Simulation summary

At the HSE06//r2SCAN+rVV10 level, the reaction 1/2 S2(g) → S(surface) on Ge(100)-p(2×2) + 0.8 S/nm², adsorbed on the bare buckled-dimer surface (1.28 nm² cell) (remark: r2SCAN+rVV10 missed its lab check on metals) shows a mean ΔE_rxn from zero up to this coverage of -1.49 eV.
At the HISS level, O(N)-Hᵢ in wurtzite AlN in P6₃mc (net spin 0 μB at charge +2 and 1 μB at charge +1, in a metastable form at charge +2) (remark: one charge is never the lowest (negative U); the pair isn't bound at some charges; the carrier changes its orbital on the way; one vibration describes it poorly; such barriers missed their lab check, and real ones can be far lower) shows a height of the crossing point above the initial-state minimum in the configuration coordinate diagram, hole capture at q = +1 of 0.01 eV.
According to ωB97X-D3(BJ), the gas-phase Rh(C₂H₄)(acac) + GeH₄ oxidative addition yielding RhH(C₂H₄)(GeH₃)(acac) (acac: acetylacetonate) has a Hirshfeld stockholder charge of the first reactant's rhodium atom of 0.33 e, a length of the reacting Ge–H bond in the second reactant of 1.53 Å, a Mayer bond order of the second reactant's reacting germanium–hydrogen bond of 0.96 and a Hirshfeld charge on Ge in the second reactant of 0.24 e.
At the RPBE on r2SCAN+rVV10 geometries level, lone hafnium atom on a free-standing one-layer 1T-HfSe₂ membrane with two Se vacancies, one in each face and as near each other as possible (remark: the same calculation in r2SCAN+rVV10 missed its lab check; the empty opening is metastable) shows a binding energy at the most stable site, relative to the free atom (positive = bound) of 4.43 eV, a saddle-point energy for permeation relative to the free atom of -3.10 eV, an energy change from an adatom on the pristine sheet to the most stable site of -0.44 eV and an energy change from an adatom on the pristine sheet to the transition state for crossing the sheet of 0.90 eV.